Crystal; System; Functional; Result
TaF5 adsorbed on bare RuAl(110); coverage 1.00 per nm², intact; r2SCAN+rVV10; "d_min(Ta_ads-Al_surf) 3.16 Å; d_min(Ta_ads-Ru_surf) 2.71 Å; d_min(F_ads-Ru_surf) 2.26 Å; d_min(F_ads-Al_surf) 1.84 Å; largest Δr(Ta–F) upon adsorption 0.289 Å"
TaF on Al-terminated Al₃Ta(110); -; rev-vdW-DF2; "d_min(Ta–Al), adsorbate Ta to surface Al 2.67 Å; d_Ta–F of the adsorbed species 1.88 Å"